cation-terminated In0.5Ga0.5As(001)/Al2O3 heterostructure, O atom (bonded to 3 Al at 1.78 to 1.87 Å; 2.9 Å from the defect's centre; 2.3 Å into the amorphous Al2O3 from the interface) at a Ga dangling bond (backed by two As and one O) with added OH (charge 0; 0.2 Å into the amorphous Al2O3 from the interface) in a stack by r2SCAN ΔSCF on HSE06 geometries (remark: atoms' shifts narrowly missed their lab check; one small model of the interface; the alloy is an ordered stand-in) => change in the same atom's O 1s binding energy on introducing the defect 0.16 eV
dissociation of adsorbed SiH2Cl2 into adsorbed SiH2Cl and Cl on the I-covered, Si-terminated Mo3Si(110) surface (5.9 I nm⁻²), A = 1.35 nm² by r2SCAN+rVV10//rev-vdW-DF2 (remark: the same calculation in rev-vdW-DF2 missed its lab check on clean surfaces' barriers; an adsorbed state may be short-lived; the saddle has no imaginary mode on a rigid slab; the layer rearranges into a higher form than its reference, and a lower one may exist; DFT didn't follow the whole path) => intrinsic activation energy of the surface step, from the adsorbed reactant 2.01 eV
amorphous HfO2 on amorphous InGaZnO4, O atom (bonded to 1 Ga at 1.80 Å, 1 Hf at 1.98 Å and 1 In at 2.23 Å; 2.2 Å from the defect's centre; 0.8 Å into the amorphous InGaZnO4 from the interface) at an O vacancy (charge +2; 0.9 Å into the amorphous InGaZnO4 from the interface) in a stack by r2SCAN ΔSCF on HSE06 geometries (remark: atoms' shifts narrowly missed their lab check; one small model of the interface; includes a wider rearrangement of the stack) => change in the same atom's O 1s binding energy on introducing the defect 0.34 eV
uncovered (10-10) surface of hexagonal wurtzite-type ZnO, ordered monolayer of the alcohol C10H5F17O (R-OH → RO* + H*, R = 1H,1H,2H,2H-perfluorodecyl, H* on a surface anion), molecules packed at 2.98 per nm², 1 to a cell by r2SCAN+rVV10 on rev-vdW-DF2 geometries (remark: not checked against measurements; protons moved, so the layer isn't quite the equation's product) => monolayer formation energy per molecule from the uncoated substrate and the vapor (negative values favorable) -2.23 eV
Sn–O bond cleavage in Sn(OH)3-OSn(OH)2CH3 (tin-oxo photoresist cluster model) by H3PO4 in aqueous solution, alternative path (not the lowest found) with the incoming ligand adding to the metal first, 3 extra explicit waters, 1 M etchant by r2SCAN-D4/SMD//B3LYP-D4 (remark: this method missed its lab check; rough, as a constrained structure stands in for a saddle; the metal has fewer neighbors than in many solids, so may react far more easily than its film; the metal may hold too few waters; ωB97M-V's barriers on metals are below measured ones; forms with a further bridge, which can be much lower, were left out) => ΔG‡ at 25 °C (maximum rise in G from the reactants or any prior minimum) 41.3 kJ mol⁻¹
Mo3Al [Pm-3n], Be migration by the vacancy mechanism, starting from Be on Mo's site and a vacancy of Mo, whose lowest pair has Be moved to Al's site, rich limits set by the pure elements or spontaneous vacancies, ignoring other compounds by RPBE on r2SCAN geometries (remark: the same calculation in r2SCAN missed its lab check; an upper bound; diffusion in real samples may be far faster) => activation energy of diffusion with equilibrium vacancies, Mo-rich 4.96 eV, activation energy of diffusion with equilibrium vacancies, Al-rich 4.65 eV
non-crystalline InGaZnO4 formed by cooling at 270 kelvin per picosecond, O atom (of those within 4 Å) whose 1s level changes most at an O vacancy holding one H (charge -1; with two electrons trapped on metals) by r2SCAN ΔSCF (remark: not checked against measurements; a learned potential made the glass; most sites may ionize in a larger cell; some sites aren't minima in HSE06; some sites include a lasting rearrangement of the glass; most sites are probably less stable than at charge +1) => intersite spread in the chemical shift of the O 1s photoelectron binding energy (1σ, 26 sites) 0.55 eV
monoclinic gallium oxide, Ca-for-Ga substitution neighboring a Sn-for-Ga substitution, charge +1, spin 1/2, on the Ga site with 6 O at a mean 2.00 Å and the Ga site with 6 O at a mean 2.00 Å, about C1 symmetry, nucleus: O with 3 Ga at 1.86 to 1.95 Å, 2.76 Å from the atom with the most spin by r2SCAN on HSE06 geometries (remark: in a test radical the isotropic part was over 25% off the all-electron value) => ¹⁷O isotropic hyperfine coupling constant -10.2 MHz, anisotropic ¹⁷O hyperfine coupling constant b (A∥ = a + 2b) -10.6 MHz
cristobalite-like germanium diselenide [I-42d], Pd-for-Ge substitution by r2SCAN+rVV10 => nearest-neighbour Pd–Se distance, charge state -1 2.43 angstrom, off-center distance of the Pd dopant, charge state -1 0.33 angstrom, nearest-neighbour Pd–Se distance, charge state -2 2.47 angstrom, off-center distance of the Pd dopant, charge state -2 0.03 angstrom, nearest-neighbour Pd–Se distance, charge state -3 2.45 angstrom, off-center distance of the Pd dopant, charge state -3 0.60 angstrom
O interstitial near the amorphous HfO2/monolayer WS2 interface, 0.1 Å into the monolayer WS2 from interface 1, bonded to 1 S at charge 0, bonded to 1 H + 1 Hf at charge -2 by HSE06+D3(BJ) (remark: one site in one model; a metastable level; the defect moves or rebonds away from this site; this method missed its lab check; includes rebonding) => vertical -1 → -2 transition level above the valence band maximum of monolayer WS2 2.14 eV, ionic relaxation energy in charge state -2 after a vertical transition from charge state -1 1.84 eV, ΔQ = (Σ m_i ΔR_i²)^½ between charge states -1 and -2 8.3 amu^½ Å
cubic indium oxide, N-for-O substitution neighboring a Zn-for-In substitution, charge -1, spin 1/2, on the In site with 6 O at a mean 2.19 Å, about C1 symmetry, nucleus: In with 1 N at 2.16 Å and 5 O at 2.18 to 2.24 Å, 2.16 Å from the atom with the most spin by DD-PBE0 on HSE06 geometries (remark: the sign means little, as η is near 1) => C_Q(¹¹⁵In) -180 MHz
C [Fd-3m], S on C's site next to S on C's site, charge +2, atom: S with 3 C at 1.67 to 1.68 Å and 1 S at 2.22 Å, part of the defect by HSE06 ΔSCF on r2SCAN geometries (remark: such values missed their lab check, which had only other elements; one k-point can split like atoms by about 0.3 eV) => S 2p BE shift referenced to the sulfur-on-carbon defect with charge +2 -2.56 eV
Ga-doped Zn2SnO4 (P4122), 6.25% Ga_Zn, 1.5×10²¹ cm⁻³, ordered neutral dopants, site CN = 6 (O neighbors), undoped-host lattice (r2SCAN), site sym. 2, w/o SOC by HSE06 on r2SCAN geometries (remark: not checked against measurements; another form is close in energy, and other methods may prefer it) => free electrons per dopant 1
clean m-WO3(001), etch step CH3Cl(g) → CH3 (on 1 O) + Cl (on 1 W) (CH3Cl breaking its C-Cl bond), cell area 1.08 nm² by transition-state theory on rev-vdW-DF2//r2SCAN+rVV10 (remark: not checked against measurements) => log10 r (r in s⁻¹ per free site) from the gas phase at 1 Torr, 25 °C -17.9
the reaction Ru(tmm)(CO)3* → Ru(CH2C(CH)CH2)(CO)3* + H* on Al-terminated RuAl(100) precovered with 22.3 Ru per nm², 1.61 nm² cell, tmm: trimethylenemethane by rev-vdW-DF2 (remark: the program warned about an electronic state; the search may have missed a lower arrangement of the layer) => TS C···H distance (bond cleavage) 1.65 angstrom, imaginary frequency of the transition state (magnitude, rigid slab) 803 1/cm, Bader charge on the adsorbate in the transition state (net) -1.43 e, ZPE difference between transition state and initial state -0.14 eV
WSe2, recoiling W atom, 2H polytype, bonded to 6 Se, 150-atom cell at 0 K, at r2SCAN+rVV10's lattice, kicked about 3° off [0001], 48° from pointing at a bonded neighbour, on a line that passes 0.2 Å from the Se atom 4.9 Å ahead by r2SCAN molecular dynamics (remark: not checked against measurements; from the kinematics of one head-on collision with a free atom) => E_min of Xe ions to transfer E_d (any surviving defect) 16.9 eV, knock-on threshold E_th (incident electron energy, any stable defect) 779 keV
luzonite Ga0.75Al0.25As [P-43m], Pt at an interstitial site, alloy with an ordered atomic arrangement by DD-RSH-CAM (remark: a lower state may be missing; this method missed its lab check) => most positive stable charge state 1 e, lower end of the stable charge-state range 0.00 e
interstitial H near the interface of SiO2 on relaxed Si0.25Ge0.75(001), site 8.6 Å into the Si0.25Ge0.75 layer from interface 1, +1 charge state bonded to 1 Ge + 1 Si, -1 charge state bonded to 1 Si by HSE06 (remark: one site in one model; this method missed its lab check) => +1/-1 trap level above the Si0.25Ge0.75 valence band edge 0.35 eV, depth of the (+1/-1) level below the Si0.25Ge0.75 conduction band minimum 0.48 eV, Fermi level above the amorphous SiO2 VBM at which charge states +1 and -1 have equal formation energy 4.72 eV, energy from the +1/-1 transition level up to the amorphous SiO2 CBM 2.75 eV
amorphous oxide of In and Ga in the atomic ratio 3:1, In atom (bonded to 5 O; to 6 O without the defect; 3.32 Å from the defect) at interstitial H (charge -1; as a hydroxyl; nearest metals Ga at 2.3 Å, In at 2.6 Å, In at 2.8 Å, Ga at 3.0 Å and In at 3.3 Å) by HSE06 on r2SCAN geometries (remark: such values missed their lab check, which had only other elements; a learned potential made the glass; the structure isn't a minimum in HSE06; it may ionize in a larger cell; metals trap two of the electrons, and in HSE06 such forms are almost never as stable as charge +1; includes a lasting rearrangement of the glass) => ¹¹⁵In NMR quadrupolar coupling parameter C_Q 313 MHz
gaseous BMeBr, name: bromo(methyl)boron by binary-encounter-Bethe (BEB) theory on G0W0 levels//ωB97X-D3(BJ) (remark: not checked against measurements) => peak position of the electron-impact ionization cross section 64 eV
amorphous In-Ga-Zn oxide (In:Ga:Zn = 3:1:1), O atom (bonded to 1 In, 1 Ga and 1 Zn at 1.88 to 2.10 Å), defect-free, quenched sample 8 by HSE06 on r2SCAN geometries (remark: such values missed their lab check; a learned potential made the glass) => oxygen-17 quadrupolar coupling C_Q 3.51 MHz
hydroxylated rutile SnO2(110), with 4.7 terminal OH and 4.7 bridging OH per nm², C atom (in C2F3O2; bonded to 3 F and C) of the adsorbed product of the step OH* + CF3COOH → O2CCF3* + H2O, coverage 0.78 per nm² by r2SCAN on r2SCAN+rVV10 geometries (remark: the product may have lower forms) => Bader charge on C in the ground state 1.89 e, net Bader charge of the core-ionized carbon atom, core-hole charge included 0.94 e, adsorbate's uptake of Bader electrons in response to core ionisation (overstates the charge transfer) 0.14
amorphous oxide of In and Zn in the atomic ratio 1:5, O atom (bonded to 1 In and 3 Zn; 3.47 Å from the defect) at two interstitial H from a split H2 (charge 0; as one H on metal and a hydroxyl; the metals nearest to either H are Zn at 1.7 Å, Zn at 1.7 Å, Zn at 2.3 Å, Zn at 2.4 Å and Zn at 2.6 Å) by LAK on r2SCAN geometries (remark: such values missed their lab check; a learned potential made the glass) => oxygen-17 quadrupolar coupling C_Q -2.62 MHz
the gas-phase ion-pair formation e⁻ + Ti(NMe2)(OH) → Ti(OH)⁻ + NMe2⁺ (rearranged) + e⁻ by B2GP-PLYP-D3(BJ)//ωB97X-D3(BJ) (remark: not checked against measurements) => reaction threshold energy from thermochemistry at 0 K 8.69 eV